{"formula": "O interstitial near the amorphous HfO₂/amorphous In₂O₃ interface", "case": "z = 6.8 Å into a-In₂O₃ (z = 0 at interface 1), bonding neighbors: q = +2, 1 In + 2 O, and q = -2, 4 In", "xc": "DFT-r2SCAN", "remark": "one site in one model; one charge is only metastable; the glass itself may hold the carrier; includes a wider rearrangement of the stack; the defect moves or rebonds away from this site; its depth differs with its charge; the same calculation in HSE06 missed its lab check", "0/-2 CTL referenced to the VBM of amorphous In₂O₃ [eV]": 1.34}